{"formula": "a free-standing (110) film of 4 cation layers cut from α-PbO2-type (Pbcn) GeO2", "case": "indexed on a 4.3 × 5.3 × 4.8 Å cell, with 3 H2O taken up on each face per 33 Å² cell", "xc": "r2SCAN+rVV10", "remark": "not checked against measurements", "formation energy from bulk rutile (P42/mnm) and free H₂O molecules at 0 K [meV per cation]": -59.0, "energy of the parent bulk crystal relative to bulk rutile (P42/mnm) [meV per cation]": 99.7}